Ta2Nb5MoAsP7 (Cm, No. 8), close pair
functional: optB86b-vdW
remark: doubtful: it includes the strain energy of another functional's geometry
defect pairing energy (negative when pairing is favourable): 0.078 eV

Lu2V2SeO7 (P1), close pair
functional: CHGNet 0.3.0+D3(BJ) (machine-learned potential)
defect pairing energy (negative when pairing is favourable): -1.593 eV

Ga2Al5GeSb8 (C2, No. 5), middle pair
functional: HSE06
remark: doubtful: it includes the strain energy of another functional's geometry
defect pairing energy (negative when pairing is favourable): -0.017 eV

ZnRu7Si8 (I4/mmm, No. 139), close pair
functional: r²SCAN
remark: doubtful
defect pairing energy (negative when pairing is favourable): -0.217 eV

InGa5AlSb7 (Cm, No. 8), far pair
functional: r²SCAN
defect pairing energy (negative when pairing is favourable): -0.019 eV

Hg2Sb12Se7Te14 (R3, No. 146), far pair
functional: SevenNet-0+D3(BJ) (machine-learned potential)
defect pairing energy (negative when pairing is favourable): 0.036 eV

ZrAl8B18 (C2/m), close pair
functional: MS-B86bl
remark: doubtful: it includes the strain energy of another functional's geometry
defect pairing energy (negative when pairing is favourable): -0.061 eV

Mn3Al8CdSi (Cm, No. 8), far pair
functional: r²SCAN
remark: doubtful: the cells may be in different spin or electronic states, so their differences needn't come from the stated change
defect pairing energy (negative when pairing is favourable): -1.347 eV

Al25Te2P27 (Cm), close pair
functional: r²SCAN
remark: doubtful
defect pairing energy (negative when pairing is favourable): -0.954 eV

Ta3Mo3S5NSe6, sheet, close pair
functional: HSE06
remark: doubtful: it includes the strain energy of another functional's geometry
defect pairing energy (negative when pairing is favourable): -0.898 eV

ScIn5CN5 (P1, No. 1), far pair
functional: HSE06
remark: doubtful: it includes the strain energy of another functional's geometry
defect pairing energy (negative when pairing is favourable): -0.431 eV

In7PdSb8 (Cm), close pair
functional: r²SCAN
remark: doubtful
defect pairing energy (negative when pairing is favourable): -0.053 eV